[optB88-vdW] Ca2Al2Te5 in P-3m1, No. 164: CBM effective mass = 0.16 mₑ
[hybrid DFT (HSE06)] InGa3Al4N8 in P3m1, No. 156, uniaxially strained by +0.75% along [0001]: CBM effective mass = 0.35 mₑ
[rVV10] C4H9N7 in P21/m, No. 11 (remark: doubtful): CBM effective mass = 2.14 mₑ
[WC] LaYSi2O7 in C2/m, No. 12, C2 ordered phase, 67% dissimilar pairs: CBM effective mass = 0.65 mₑ
[rev-vdW-DF2] SO3 (sulphur trioxide) in P-421c, No. 114, P = 2 GPa: CBM effective mass = 0.76 mₑ
[DFT-PBEsol] α-B2O3 in P3121, -1.5% uniaxial strain along [0001]: CBM effective mass = 1.64 mₑ
[DFT (r2SCAN)] MgHgTe2 in C2/c (remark: doubtful): CBM effective mass = 0.40 mₑ
[hybrid DFT (HSE06)] tetragonal calcium titanium oxide perovskite, -2.25% strain along [001], no Poisson relaxation (remark: doubtful): CBM effective mass = 0.75 mₑ
[DFT (LDA)] H2AlCl5 in P1, No. 1: CBM effective mass = 0.54 mₑ
[DFT (r2SCAN)] Al8P5As3 in Amm2, No. 38 (remark: doubtful): CBM effective mass = 0.32 mₑ
[DFT-PBEsol] V2MoO8 in P1, No. 1, ordered variant in P1: CBM effective mass = 0.92 mₑ
[hybrid DFT (HSE06)] C4H12Cl2CoN20 in P4nc, at 16 GPa: CBM effective mass = 2.36 mₑ